DFT results

Formula  Space group  Case  Functional  Remark  Result  expt.
orthorhombic CdSe<sub>2</sub>Tl<sub>2</sub>  Ibam, orthorhombic  -  HSE06+D3  -  calculated minimum vertical gap between the valence and conduction bands 1.39 eV; bandgap calculated with spin–orbit coupling (SOC) 1.21 eV; ρ<sub>calc</sub> 7.66 g/cm^3; energy relative to competing phases 69 meV atom⁻¹  -
monoclinic ordered KBa<sub>2</sub>SrCrZr<sub>0.5</sub>Ti<sub>0.5</sub>Ru<sub>2</sub>O<sub>12</sub>  C2/m, monoclinic  -  hybrid DFT (HSE06)  -  calculated minimum vertical gap between the valence and conduction bands 2.02 eV  -
TiGeO4  I41/a  -  hybrid DFT (HSE06)  -  calculated minimum vertical gap between the valence and conduction bands 4.34 eV  -
orthorhombic caesium metaphosphate  Pma2, orthorhombic  -  r²SCAN0  -  calculated minimum vertical gap between the valence and conduction bands 8.01 eV; ρ<sub>calc</sub> 3.65 g/cm^3  -
monoclinic Ca<sub>2</sub>Gd<sub>2</sub>O<sub>5</sub>  C2/m, monoclinic  -  DFT (r2SCAN)  -  calculated minimum vertical gap between the valence and conduction bands 3.84 eV  -
hexagonal BrEuHS  P6<sub>3</sub>mc, hexagonal  -  hybrid DFT (HSE06)  -  calculated minimum vertical gap between the valence and conduction bands 2.89 eV  -
orthorhombic AlBiO<sub>3</sub>  P2<sub>1</sub>2<sub>1</sub>2<sub>1</sub>, orthorhombic  no spin  DFT (r2SCAN)  -  calculated minimum vertical gap between the valence and conduction bands 3.48 eV  -
monoclinic K<sub>2</sub>Po<sub>4</sub>Rb<sub>2</sub>Zr  P2<sub>1</sub>/c, monoclinic  -  DFT (r2SCAN)  -  calculated minimum vertical gap between the valence and conduction bands 2.39 eV  -
rhombohedral Ca<sub>3</sub>O<sub>6</sub>ScTi  R-3c, rhombohedral  -  hybrid DFT (HSE06)  -  calculated minimum vertical gap between the valence and conduction bands 2.02 eV  -
Be3WMo2N6  P63cm  -  hybrid DFT (HSE06)  -  calculated minimum vertical gap between the valence and conduction bands 1.58 eV  -
orthorhombic GeO<sub>4</sub>Tc  Cmmm, orthorhombic  -  r²SCANh  -  calculated minimum vertical gap between the valence and conduction bands 2.42 eV; ρ<sub>calc</sub> 6.41 g/cm^3; energy relative to competing phases 29 meV atom⁻¹  -
NiAs2S4  Pbam  -  r²SCAN+rVV10  -  calculated minimum vertical gap between the valence and conduction bands 0.38 eV  -
Nd4CuMn3P3O4Te  P4/nmm  -  hybrid DFT (HSE06)  4f levels left out  calculated minimum vertical gap between the valence and conduction bands 1.23 eV  -
RbNbO3  P63mc  -  DFT (r2SCAN)  -  calculated minimum vertical gap between the valence and conduction bands 2.66 eV  -
orthorhombic Cu<sub>2</sub>F<sub>2</sub>O  Fddd, orthorhombic  -  hybrid DFT (HSE06)  -  calculated minimum vertical gap between the valence and conduction bands 4.13 eV  -
orthorhombic Ba<sub>3</sub>MgTe<sub>4</sub>  Pnma, orthorhombic  -  DFT (r2SCAN)  -  calculated minimum vertical gap between the valence and conduction bands 2.23 eV  -
ScAs3S6  R3  -  r²SCAN+rVV10  -  calculated minimum vertical gap between the valence and conduction bands 2.31 eV  -
orthorhombic CoF<sub>7</sub>In  C222<sub>1</sub>, orthorhombic  -  r²SCAN+U+rVV10  -  calculated minimum vertical gap between the valence and conduction bands 1.82 eV  -
BiGa3O6  P-3  no spin  r²SCAN+rVV10  -  calculated minimum vertical gap between the valence and conduction bands 3.62 eV  -
tetragonal CuGa<sub>2</sub>PS<sub>2</sub>  I-4m2, tetragonal  -  hybrid DFT (HSE06)  -  calculated minimum vertical gap between the valence and conduction bands 1.63 eV  -
monoclinic Bi<sub>2</sub>Cs<sub>3</sub>Cu<sub>3</sub>S<sub>6</sub>  P2<sub>1</sub>/c, monoclinic  -  r²SCANh  -  calculated minimum vertical gap between the valence and conduction bands 1.31 eV; ρ<sub>calc</sub> 5.21 g/cm^3; energy relative to competing phases 39 meV atom⁻¹  -
tetragonal CuKMnS<sub>2</sub>  I-4m2, tetragonal  -  hybrid DFT (HSE06)  -  calculated minimum vertical gap between the valence and conduction bands 3.04 eV  -
orthorhombic AsCu<sub>7</sub>F<sub>4</sub>O<sub>8</sub>  Fdd2, orthorhombic  -  hybrid DFT (HSE06)  -  calculated minimum vertical gap between the valence and conduction bands 1.64 eV  -
BaCoInO4  P1  -  r²SCAN+U  -  calculated minimum vertical gap between the valence and conduction bands 1.63 eV  -
La2VTe4  Pnma  -  r²SCAN+rVV10  -  calculated minimum vertical gap between the valence and conduction bands 0.29 eV  -
trigonal CuLa<sub>2</sub>O<sub>5</sub>Y  P-3m1, trigonal  -  DFT (r2SCAN)  -  calculated minimum vertical gap between the valence and conduction bands 2.65 eV  -
cubic distrontium silicide  Fm-3m, cubic  -  DFT (r2SCAN)  -  calculated minimum vertical gap between the valence and conduction bands 0.54 eV  -
alpha-aluminum(III) oxide  R-3c, rhombohedral  -  hybrid DFT (HSE06)  -  calculated minimum vertical gap between the valence and conduction bands 8.16 eV  band gap = 8.8 eV (α, direct)
tetragonal IrO<sub>4</sub>Rb<sub>3</sub>  I4/mmm, tetragonal  -  hybrid DFT (HSE06)  -  calculated minimum vertical gap between the valence and conduction bands 1.78 eV  -
tetragonal O<sub>5</sub>Pd<sub>2</sub>SiZn  P4/nmm, tetragonal  -  DFT (r2SCAN)  -  calculated minimum vertical gap between the valence and conduction bands 1.28 eV  -
monoclinic BaCoLaO<sub>6</sub>Ru  P2<sub>1</sub>, monoclinic  -  r²SCAN+U  -  calculated minimum vertical gap between the valence and conduction bands 1.24 eV  -
monoclinic B<sub>3</sub>N<sub>8</sub>P<sub>3</sub>  C2, monoclinic  -  hybrid DFT (HSE06)  -  calculated minimum vertical gap between the valence and conduction bands 4.79 eV; ρ<sub>calc</sub> 3.73 g/cm^3; energy relative to competing phases 216 meV atom⁻¹  -